DFT results

Formula, Symmetry, Functional, Result, measured
CsBaSr2, Fm-3m, r2SCAN+rVV10, D_calc 2.75 g/cm³; energy relative to the most stable decomposition products 188 meV atom⁻¹; cohesive energy of the solid 1.55 eV atom⁻¹; DOS at the Fermi level 1.16 per eV per atom, -
SnNb3O8, Pmmm, DFT-r2SCAN, D_calc 6.10 g/cm³; energy relative to the most stable decomposition products 144 meV atom⁻¹; cohesive energy of the solid 6.28 eV atom⁻¹; DOS at the Fermi level 0.33 per eV per atom, -
SrO2, I4/mmm, DFT-r2SCAN, D_calc 4.75 g/cm³; energy relative to the most stable decomposition products 9 meV atom⁻¹; cohesive energy of the solid 4.58 eV atom⁻¹, "density 4.71 g/cm³ (tetragonal, X-ray density)"
Ca2Th4P5, I4/mmm, DFT-r2SCAN, D_calc 7.04 g/cm³; energy relative to the most stable decomposition products 65 meV atom⁻¹; cohesive energy of the solid 5.59 eV atom⁻¹; DOS at the Fermi level 0.50 per eV per atom, -
NaHg5, P6/mmm, DFT-r2SCAN, D_calc 11.30 g/cm³; energy relative to the most stable decomposition products 0 meV atom⁻¹; cohesive energy of the solid 0.72 eV atom⁻¹; DOS at the Fermi level 0.35 per eV per atom, -
Sc6Zr2CN6, Fm-3m, DFT-r2SCAN, D_calc 4.83 g/cm³; energy relative to the most stable decomposition products 64 meV atom⁻¹; cohesive energy of the solid 6.62 eV atom⁻¹; DOS at the Fermi level 0.19 per eV per atom, -
Zr6Re2Os, Cmcm, DFT-r2SCAN, D_calc 10.46 g/cm³; energy relative to the most stable decomposition products 22 meV atom⁻¹; cohesive energy of the solid 6.60 eV atom⁻¹; DOS at the Fermi level 0.56 per eV per atom, -
Dy2Pd2Pb, P4/mbm, DFT-r2SCAN, D_calc 11.18 g/cm³; DOS at the Fermi level 0.507 per eV per atom, -